We ran r2SCAN shifted to the HSE06 gap on PuTa4O12 in I4/mmm and found that its refractive index at long wavelengths is 2.14, its electronic permittivity is 4.59, its refractive index at 589 nm is 2.22, its birefringence at long wavelengths is 0.163, its birefringence at 589 nm is 0.176 and its Abbe number is 20. When NaNpO₇P₂ in C2, #5 is calculated with r2SCAN shifted to the HSE06 gap, the refractive index at long wavelengths is 1.65, the electronic permittivity is 2.73, the refractive index at 589 nm is 1.67, the birefringence at long wavelengths is 0.043, the birefringence at 589 nm is 0.051 and the Abbe number is 42. We ran r2SCAN+rVV10 shifted to the HSE06 gap on C₁₂H₁₂AgNO₃S in P2₁, #4 and found that its refractive index at long wavelengths is 1.77, its electronic permittivity is 3.12, its refractive index at 589 nm is 1.80, its birefringence at long wavelengths is 0.235, its birefringence at 589 nm is 0.260 and its Abbe number is 29. When ILa₃O₈ in Cmcm, #63 is calculated with r2SCAN shifted to the HSE06 gap, the refractive index at long wavelengths is 1.99, the electronic permittivity is 3.97, the refractive index at 589 nm is 2.03, the birefringence at long wavelengths is 0.012, the birefringence at 589 nm is 0.013 and the Abbe number is 40.